pyroxene CaGe₂O₆Zn by an optimally tuned hybrid with spin-orbit coupling -> calculated E_g 5.67 eV
Al₄LiRu₃ (space group Pmmm, no. 47) by DFT (LDA) -> calculated E_g 0.00 eV
GeI₆Mn₂ (space group P3̄1m, no. 162) by r2SCAN+U+rVV10 -> calculated E_g 2.86 eV
LaScSe₃ (space group Pnma, no. 62) by HSEsol -> calculated E_g 0.50 eV